First-principles data

Within r2SCAN + one-dimensional multiphonon theory with HSE06 coupling, Ir replacing Si (IrSi) in 4H-silicon carbide (on the hexagonal site of Si, net spin 0 μB at charge +1 and 1 μB at charge 0) (remark: from an extrapolated curve; other routes probably dominate; such values missed their lab check badly, and real capture can be far faster) is found to have an electron capture cross section by direct multiphonon emission at 300 K for the defect in charge state +1 of 1.4e-17 cm². Within a collision-limit estimate on r2SCAN-D4//PBE0-D3(BJ) with Lindemann falloff, the gas-phase reaction C2H6 → C2H5 + H (remark: not checked against measurements) is found to have a lg(k_upper / s⁻¹) at 300 °C, 100 Pa of N2 of -19.1. Within rev-vdW-DF2, Pt2B in P63/mmc, no. 194 (remark: not checked against measurements) is found to have a formation enthalpy of -0.2 eV per atom. Within ωB97M-V//ωB97X-D3(BJ), the gas-phase dissociation As(OH)3⁻ (in loosely held pieces) → As(OH)2 + OH⁻ (remark: not checked against measurements) is found to have a 0 K dissociation energy of 2.49 eV.